Calculations on a sheet of WMoTe4 (Cm) (1 layer) with PET-MAD-S 1.6 (machine-learned potential) (remark: doubtful: it includes the strain energy of another functional's geometry) yield an energy of formation of -0.18 eV/atom.

With PBE+D4, we obtain for tetragonal bismuth oxychloride an energy of formation of -1.43 eV/atom. When it is measured, the formation enthalpy is -371 kJ/mol (298 K).

Calculations on NbWSn2S8 (Cm) with optB86b-vdW (remark: doubtful: it includes the strain energy of another functional's geometry) yield an energy of formation of -0.56 eV/atom.

Calculations on Ag3As (P63/mmc) with DFT (PBE) yield an energy of formation of 0.08 eV/atom.

Calculations on ordered Sn0.25Si0.25Ge0.5 (Fmm2) with PET-MAD-S 1.6 (machine-learned potential) yield an energy of formation of 0.17 eV/atom.

Calculations on fluorite strontium fluoride (Fm-3m) with MS2 (remark: doubtful: it includes the strain energy of another functional's geometry) yield an energy of formation of -3.86 eV/atom. As measured, it has a formation enthalpy of -1216.3 kJ/mol (298 K).

Calculations on K2B2ZrO6 (R-3m) with DFT (PBEsol) (remark: doubtful: it includes the strain energy of another functional's geometry) yield an energy of formation of -2.69 eV/atom.

With SevenNet-0 (machine-learned potential), we obtain for an ultrathin sheet of Sb2SeTe2 (R3m) (1 layer) (remark: doubtful: it includes the strain energy of another functional's geometry) an energy of formation of -0.17 eV/atom.